formula & space group & theory & net spin moment [μB per atom] \\
\hline
FeTi2VO7 & Cc & r2SCAN+U & 0.0 \\